Computed values

r2SCAN+rVV10 gives AgPtTe4 in P2/m a volume-specific absorption cross-section σ_abs/V of a small sphere in H₂O (400–700 nm) of 16 μm²/μm³ and a volume-specific absorption cross-section σ_abs/V of a small sphere in H₂O (700–1350 nm) of 3.3 μm²/μm³.
r2SCAN gives monoclinic Y6C2Te3Se in C2/m, #12 a volume-specific absorption cross-section σ_abs/V of a small sphere in H₂O (400–700 nm) of 11 μm²/μm³ and a volume-specific absorption cross-section σ_abs/V of a small sphere in H₂O (700–1350 nm) of 7.4 μm²/μm³.
r2SCAN predicts that monoclinic Pt5NiSc4 in C2/m, #12 has a volume-specific absorption cross-section σ_abs/V of a small sphere in H₂O (400–700 nm) of 15 μm²/μm³ and a volume-specific absorption cross-section σ_abs/V of a small sphere in H₂O (700–1350 nm) of 5.5 μm²/μm³.
r2SCAN gives Y3Pt2Zn4 in C2/m a volume-specific absorption cross-section σ_abs/V of a small sphere in H₂O (400–700 nm) of 29 μm²/μm³ and a volume-specific absorption cross-section σ_abs/V of a small sphere in H₂O (700–1350 nm) of 4.5 μm²/μm³.
r2SCAN gives monoclinic Ga2Ba3Si4 in C2/m, #12 a volume-specific absorption cross-section σ_abs/V of a small sphere in H₂O (400–700 nm) of 14 μm²/μm³ and a volume-specific absorption cross-section σ_abs/V of a small sphere in H₂O (700–1350 nm) of 11 μm²/μm³.
r2SCAN predicts that monoclinic ordered Ba0.5Sr0.5Sn2 in P2/m, #10 has a volume-specific absorption cross-section σ_abs/V of a small sphere in H₂O (400–700 nm) of 9.6 μm²/μm³ and a volume-specific absorption cross-section σ_abs/V of a small sphere in H₂O (700–1350 nm) of 2.6 μm²/μm³.
r2SCAN predicts that orthorhombic InAu3Cu4 in Pmma, #51 has a volume-specific absorption cross-section σ_abs/V of a small sphere in H₂O (400–700 nm) of 26 μm²/μm³ and a volume-specific absorption cross-section σ_abs/V of a small sphere in H₂O (700–1350 nm) of 2.0 μm²/μm³.
r2SCAN predicts that monoclinic Sn2Pd3La2 in C2/m, #12 has a volume-specific absorption cross-section σ_abs/V of a small sphere in H₂O (400–700 nm) of 18 μm²/μm³ and a volume-specific absorption cross-section σ_abs/V of a small sphere in H₂O (700–1350 nm) of 5.1 μm²/μm³.
r2SCAN gives rhombohedral Pt6PdLa2B in R-3m, #166 a volume-specific absorption cross-section σ_abs/V of a small sphere in H₂O (400–700 nm) of 17 μm²/μm³ and a volume-specific absorption cross-section σ_abs/V of a small sphere in H₂O (700–1350 nm) of 5.5 μm²/μm³.
r2SCAN gives cubic AgMgCaSr in F-43m, #216 a volume-specific absorption cross-section σ_abs/V of a small sphere in H₂O (400–700 nm) of 37 μm²/μm³ and a volume-specific absorption cross-section σ_abs/V of a small sphere in H₂O (700–1350 nm) of 10 μm²/μm³.
r2SCAN predicts that cubic AlRuMnNb in F-43m, #216 has a volume-specific absorption cross-section σ_abs/V of a small sphere in H₂O (400–700 nm) of 9.6 μm²/μm³ and a volume-specific absorption cross-section σ_abs/V of a small sphere in H₂O (700–1350 nm) of 4.6 μm²/μm³.
r2SCAN predicts that AcAg4Cd2 in I4/mmm has a volume-specific absorption cross-section σ_abs/V of a small sphere in H₂O (400–700 nm) of 20 μm²/μm³ and a volume-specific absorption cross-section σ_abs/V of a small sphere in H₂O (700–1350 nm) of 4.3 μm²/μm³.
r2SCAN predicts that tetragonal AlMn4Ti5 in P4/mmm, #123 has a volume-specific absorption cross-section σ_abs/V of a small sphere in H₂O (400–700 nm) of 9.5 μm²/μm³ and a volume-specific absorption cross-section σ_abs/V of a small sphere in H₂O (700–1350 nm) of 4.5 μm²/μm³.
r2SCAN gives tetragonal Cu2AgSbS4 in I-42m, #121 a volume-specific absorption cross-section σ_abs/V of a small sphere in H₂O (400–700 nm) of 8.4 μm²/μm³ and a volume-specific absorption cross-section σ_abs/V of a small sphere in H₂O (700–1350 nm) of 6.5 μm²/μm³.
r2SCAN predicts that hexagonal strontium digermanide in P6_3mc, #186 has a volume-specific absorption cross-section σ_abs/V of a small sphere in H₂O (400–700 nm) of 6.9 μm²/μm³ and a volume-specific absorption cross-section σ_abs/V of a small sphere in H₂O (700–1350 nm) of 1.6 μm²/μm³.
r2SCAN+rVV10 predicts that rhombohedral Y8GeAs3Te4 in R-3m, #166 has a volume-specific absorption cross-section σ_abs/V of a small sphere in H₂O (400–700 nm) of 11 μm²/μm³ and a volume-specific absorption cross-section σ_abs/V of a small sphere in H₂O (700–1350 nm) of 12 μm²/μm³.